Calculated properties

α-quartz silicon(IV) oxide (P3₂21), defect pair of a fluorine interstitial and substitutional arsenic on the silicon site (Fᵢ–As_Si), charge -1, spin 1/2, about C1 symmetry, nucleus: O with 2 Si at 1.61 to 1.63 Å, 4.24 Å from the atom with the most spin by HSE06 (remark: this charge is never the stable one) -> principal component of A(¹⁷O) with the smallest absolute value -2.13 MHz, intermediate-magnitude principal value of the ¹⁷O hyperfine tensor -2.21 MHz, oxygen-17 hyperfine interaction tensor eigenvalue farthest from zero -8.26 MHz, core-polarisation term of the isotropic ¹⁷O HFCC 1.53 MHz
baddeleyite-type hafnium(IV) oxide, defect pair of an oxygen monovacancy and substitutional fluorine on the oxygen site (VO–FO), charge 0, spin 1/2, on the O site with 4 Hf at a mean 2.20 Å and the O site with 3 Hf at a mean 2.08 Å, about C1 symmetry, nucleus: O with 4 Hf at 2.11 to 2.25 Å, 3.92 Å from the atom with the most spin by HSE06 -> principal component of A(¹⁷O) with the smallest absolute value -2.15 MHz, intermediate-magnitude principal value of the ¹⁷O hyperfine tensor -2.65 MHz, oxygen-17 hyperfine interaction tensor eigenvalue farthest from zero -12.9 MHz, core-polarisation term of the isotropic ¹⁷O HFCC 2.11 MHz